Computed values

1. MgGa2P2 (R-3m): MACE-MPA-0 (machine-learned potential) minimum optical phonon frequency ω_min at the Γ point (imaginary modes negative) 72.07 cm⁻¹
2. PbCr3O7 (P2_1/m, #11): r2SCAN largest on-site spin moment 2.410 μ_B
3. W3Mo2 (C2/m), -0.8% biaxial strain in the (001) plane: r2SCAN lattice parameter a 9.930 Å, cell length b 3.139 Å, c-axis lattice parameter 7.066 Å, mass per unit volume 15.72 g/cm^3, mean nearest-neighbour distance 2.722 Å, min. W–1NN distance 2.720 Å
4. SnGe3Se2Te2 (C2/m, #12): PBE (remark: doubtful: the gap is so narrow that the bands may be crossed or inverted) calculated minimum vertical band gap 0.031 eV